[r2SCAN+rVV10] Ra2Ca2Bi2S (#139): abs(C_Q) for S = 1.95 MHz, highest zero-field quadrupole resonance frequency of the S nuclei = 0.975 MHz
[DFT (r2SCAN)] ordered BaAu2In0.5Ga1.5 (#115): abs(C_Q) for In = 83.4 MHz, highest zero-field quadrupole resonance frequency of the In nuclei = 13.9 MHz
[DFT (r2SCAN)] CaV2O6 (#12): abs(C_Q) for V = 3.47 MHz, highest zero-field quadrupole resonance frequency of the V nuclei = 0.738 MHz
[DFT (r2SCAN)] Zr2Mn3Ga (#194): abs(C_Q) for Mn = 24.1 MHz, highest zero-field quadrupole resonance frequency of the Mn nuclei = 6.82 MHz, V_zz at the Ga nucleus = -2.04 ×10²¹ V/m², η of the EFG at Ga = 0.10, abs(C_Q) for Ga = 8.44 MHz, highest zero-field quadrupole resonance frequency of the Ga nuclei = 4.23 MHz
[r2SCAN+rVV10] ordered Ba0.5Ca0.5Te (#59): abs(C_Q) for Ca = 1.47 MHz, highest zero-field quadrupole resonance frequency of the Ca nuclei = 0.313 MHz
[DFT (r2SCAN)] Gd2Co2Hg (Cmmm): abs(C_Q) for Co = 34.0 MHz, highest zero-field quadrupole resonance frequency of the Co nuclei = 7.27 MHz
[DFT (r2SCAN)] CaCoNiAs2 (#119): abs(C_Q) for Co = 39.8 MHz, highest zero-field quadrupole resonance frequency of the Co nuclei = 8.53 MHz, V_zz at the Ni nucleus = -2.68 ×10²¹ V/m², η of the EFG at Ni = 0.00, abs(C_Q) for Ni = 10.5 MHz, highest zero-field quadrupole resonance frequency of the Ni nuclei = 5.25 MHz
[DFT (r2SCAN)] ScTi2V (#123): abs(C_Q) for Ti = 0.770 MHz, highest zero-field quadrupole resonance frequency of the Ti nuclei = 0.165 MHz, V_zz at the V nucleus = 1.21 ×10²¹ V/m², η of the EFG at V = 0.00, abs(C_Q) for V = 1.53 MHz, highest zero-field quadrupole resonance frequency of the V nuclei = 0.327 MHz
[DFT (r2SCAN)] Ta2V3Rh (#194): abs(C_Q) for V = 3.53 MHz, highest zero-field quadrupole resonance frequency of the V nuclei = 0.754 MHz, V_zz at the Rh nucleus = -3.18 ×10²¹ V/m², η of the EFG at Rh = 0.00
[r2SCAN+U] Sr6Ca2MnFe7O24 (#35): abs(C_Q) for Mn = 1.05 MHz, highest zero-field quadrupole resonance frequency of the Mn nuclei = 0.297 MHz
[r2SCAN+U] Cu2CoF6 (#12): abs(C_Q) for Co = 82.2 MHz, highest zero-field quadrupole resonance frequency of the Co nuclei = 17.6 MHz
[DFT (r2SCAN)] La2Rh5Zn2Bi (#127): abs(C_Q) for Zn = 21.2 MHz, highest zero-field quadrupole resonance frequency of the Zn nuclei = 6.34 MHz, V_zz at the Bi nucleus = 20.5 ×10²¹ V/m², η of the EFG at Bi = 0.00, abs(C_Q) for Bi = 209 MHz, highest zero-field quadrupole resonance frequency of the Bi nuclei = 34.9 MHz
[DFT (r2SCAN)] ordered Hf0.5Zr0.5NiCuIn (#115): abs(C_Q) for Zr = 1.50 MHz, highest zero-field quadrupole resonance frequency of the Zr nuclei = 0.450 MHz, V_zz at the Ni nucleus = 0.25 ×10²¹ V/m², η of the EFG at Ni = 0.86, abs(C_Q) for Ni = 0.980 MHz, highest zero-field quadrupole resonance frequency of the Ni nuclei = 0.547 MHz
[r2SCAN+rVV10] MnZrSe3 (#11): abs(C_Q) for Zr = 6.88 MHz, highest zero-field quadrupole resonance frequency of the Zr nuclei = 1.91 MHz
[r2SCAN+rVV10] Rb2CuRhBr6 (P-3m1): abs(C_Q) for Cu = 11.1 MHz, highest zero-field quadrupole resonance frequency of the Cu nuclei = 5.57 MHz, V_zz at the Rh nucleus = 1.94 ×10²¹ V/m², η of the EFG at Rh = 0.00, V_zz at the Br nucleus = 34.8 ×10²¹ V/m², η of the EFG at Br = 0.33
[r2SCAN+U] NaCuAlF6 (#15): abs(C_Q) for Cu = 160 MHz, highest zero-field quadrupole resonance frequency of the Cu nuclei = 80.3 MHz, V_zz at the Al nucleus = -0.68 ×10²¹ V/m², η of the EFG at Al = 0.44, abs(C_Q) for Al = 2.40 MHz, highest zero-field quadrupole resonance frequency of the Al nuclei = 0.697 MHz
[r2SCAN+U] LiNiScF6 (#102): abs(C_Q) for Ni = 3.03 MHz, highest zero-field quadrupole resonance frequency of the Ni nuclei = 1.54 MHz, V_zz at the Sc nucleus = 2.04 ×10²¹ V/m², η of the EFG at Sc = 0.74, abs(C_Q) for Sc = 10.9 MHz, highest zero-field quadrupole resonance frequency of the Sc nuclei = 2.19 MHz
[r2SCAN+rVV10] CeAcN2I (#11): abs(C_Q) for I = 90.4 MHz, highest zero-field quadrupole resonance frequency of the I nuclei = 24.2 MHz
[DFT (r2SCAN)] CaNiGe3 (#65): abs(C_Q) for Ni = 17.8 MHz, highest zero-field quadrupole resonance frequency of the Ni nuclei = 9.08 MHz
[DFT (r2SCAN)] La2Ir3ZnAs4 (#115): abs(C_Q) for Zn = 4.36 MHz, highest zero-field quadrupole resonance frequency of the Zn nuclei = 1.31 MHz
[r2SCAN+rVV10] C7H15BrN2O (#4): abs(C_Q) for Br = 32.3 MHz, highest zero-field quadrupole resonance frequency of the Br nuclei = 16.9 MHz
[DFT (r2SCAN)] NiPd3Ge2 (#72): abs(C_Q) for Ge = 26.5 MHz, highest zero-field quadrupole resonance frequency of the Ge nuclei = 4.41 MHz
[DFT (r2SCAN)] Ca2Au2Al (#15): abs(C_Q) for Al = 3.86 MHz, highest zero-field quadrupole resonance frequency of the Al nuclei = 1.10 MHz
[DFT (r2SCAN)] Ni2PtIn (#139): abs(C_Q) for In = 47.6 MHz, highest zero-field quadrupole resonance frequency of the In nuclei = 7.94 MHz
[DFT (r2SCAN)] CaLaRhGa (#38): abs(C_Q) for Ga = 17.4 MHz, highest zero-field quadrupole resonance frequency of the Ga nuclei = 9.36 MHz
[r2SCAN+rVV10] SrAgSBr (#166): abs(C_Q) for Br = 0.435 MHz, highest zero-field quadrupole resonance frequency of the Br nuclei = 0.217 MHz
[DFT (r2SCAN)] CsK2AlF6 (#14): abs(C_Q) for K = 3.17 MHz, highest zero-field quadrupole resonance frequency of the K nuclei = 1.70 MHz, V_zz at the Al nucleus = -0.24 ×10²¹ V/m², η of the EFG at Al = 0.93, abs(C_Q) for Al = 0.849 MHz, highest zero-field quadrupole resonance frequency of the Al nuclei = 0.227 MHz
[DFT (r2SCAN)] Rb2SrThO4 (#10): abs(C_Q) for Th = 3979 MHz, highest zero-field quadrupole resonance frequency of the Th nuclei = 1190 MHz
[DFT (r2SCAN)] Sc4SnC2Bi (P-6m2): abs(C_Q) for Bi = 818 MHz, highest zero-field quadrupole resonance frequency of the Bi nuclei = 136 MHz
[DFT (r2SCAN)] Sc5Mg2Pd2In (#127): abs(C_Q) for Pd = 149 MHz, highest zero-field quadrupole resonance frequency of the Pd nuclei = 44.7 MHz, V_zz at the In nucleus = 8.05 ×10²¹ V/m², η of the EFG at In = 0.00, abs(C_Q) for In = 150 MHz, highest zero-field quadrupole resonance frequency of the In nuclei = 25.0 MHz
[r2SCAN+rVV10] ordered Y3SbTe1.5S0.5 (#12): abs(C_Q) for S = 3.00 MHz, highest zero-field quadrupole resonance frequency of the S nuclei = 1.57 MHz
[DFT (r2SCAN)] BaIr2Zn2B (#123): abs(C_Q) for Zn = 14.9 MHz, highest zero-field quadrupole resonance frequency of the Zn nuclei = 4.48 MHz, V_zz at the B nucleus = 2.20 ×10²¹ V/m², η of the EFG at B = 0.00, abs(C_Q) for B = 2.16 MHz, highest zero-field quadrupole resonance frequency of the B nuclei = 1.08 MHz